Calculated properties

## BeCd2O3 (space group Cmc21), Zn substituting for Cd, 1 in 16
HSE06 results
lattice parameter a: 9.999 angstrom
b lattice parameter: 5.720 angstrom
lattice constant c: 4.999 angstrom
average nearest-neighbor distance at the 4-coordinate dopant site: 2.025 angstrom
volume change per atom: -1.187 %

## Sr2Zn3O5 (010) (space group No. 71), slab thickness = 8.4 Å
PBEsol results
E_vac − E_VBM: 4.44 eV

## In12GaSn3 (space group No. 123), neutral tin-site vacancy (site 2 of 2), 32 atoms/cell
r²SCAN results
DOS within ~0.4 eV of E_F: 0.464 states/eV per atom

## Co4PtNi8 (001) (space group No. 12), slab thickness = 10.2 Å
r²SCAN results
surface energy: 2.72 J/m^2

## Zr4Al (001) (space group No. 87), slab thickness = 8.5 Å
HSE06 results
remark: doubtful: it includes the strain energy of another functional's geometry
surface energy: 1.58 J/m^2

## AgSnBi (space group No. 166)
PBEsol results
remark: without LO-TO splitting
maximum zone-center phonon frequency (no LO-TO splitting): 160 cm^-1

## Au3Ga2Al (001) (space group No. 59), slab thickness = 5.2 Å
HSE06 results
DOS within ~0.2 eV of E_F: 0.267 states/eV per atom

## VSn2Se6 (space group No. 148), sheet, 2-layer slab
rVV10 results
remark: not the ground state; doubtful: the cells may differ in a second way, such as a distortion that only some of them made, so their differences needn't come from the stated change
cleaving energy: 0.36 J/m^2

## CaPbBi2As2O12 (space group No. 5)
r²SCAN results
Ca–neighbour distance averaged over the 6 closest atoms: 2.459 angstrom
Pb–neighbour distance averaged over the 6 closest atoms: 2.512 angstrom

## PtPd4Bi (space group No. 12), bismuth-site tin, substituted fraction x = 1/6
PBEsol results
substitution energy E_sub: -1.11 eV

## CdHg2SeO6 (001) (space group No. 2), slab thickness = 13.9 Å
PBEsol results
calculated band-gap energy: 1.27 eV

## Fe8Al2Si (space group No. 12)
HSE06 results
remark: doubtful: it includes the strain energy of another functional's geometry
ΔH_f: -0.01 eV/atom